Fe2PtNi (I4/mmm) was studied in DFT (r2SCAN), where its density of states within about 0.2 eV of the Fermi level equals 0.564 states/eV per atom, its mean Fermi velocity equals 5.201 10⁵ m/s, its spin polarisation near the Fermi level equals -54.93 % and its largest spin moment on one atom equals 3.196 μB.
Within DFT (PBEsol), As1 I1 Mg2 (R3m) ((0001)-plane biaxial strain: +3%, cell clamped out of plane) is found to have a mean distance to the nearest neighbour of 2.644 Å, a shortest distance from I to its first shell of neighbours of 2.984 Å and a longest distance from I to its first shell of neighbours of 3.361 Å.